Calculated properties

NiNaIO6 [#149], at 300 K
functional: r²SCAN
lattice thermal conductivity κL of an individual 100 nm crystallite along the a axis: 12 W/m·K
lattice thermal conductivity κL of an individual 100 nm crystallite along the b axis: 12 W/m·K
c-axis κph within one 100 nm crystallite: 1.2 W/m·K